HfZrGe2O8 in I-4, under biaxial strain of +1% in the (001) plane / GGA-PBE / elastic strain energy 2.730 meV atom⁻¹ / mean in-plane normal stress in the tension-positive convention 4.331 GPa
CdSn3S4 in P4mm / rev-vdW-DF2 / mean atomic volume 25 Å³ per atom